Calculations on an H atom (neighbours Ga at 1.80 Å (which has 4 O), In at 1.96 Å (4 O); nearest O at 2.54 and 2.65 Å) at an O vacancy holding one H (charge +1; as H on metal; the missing O was bonded to 1 In, 1 Ga and 1 Zn; nearest metals Ga at 2.0 Å, In at 2.1 Å, Zn at 2.7 Å, In at 3.1 Å and Ga at 3.4 Å) in a-InGaZnO4 (cooling rate 270 K/ps) with HSE06 on r2SCAN geometries (remark: such values missed their lab check, which had only other elements; a learned potential made the glass) yield a ²H quadrupole coupling C_Q (eQV_zz/h) of 0.060 MHz and a η_Q of 0.17.